1. GaRh3V12 [#47]: r2SCAN meta-GGA vanadium 3d density of states at the Fermi energy per eV per vanadium atom 0.76, rhodium 4d density of states at the Fermi energy per eV per rhodium atom 0.24, gallium 4s density of states at the Fermi energy per eV per gallium atom 0.014, gallium 4p density of states at the Fermi energy per eV per gallium atom 0.10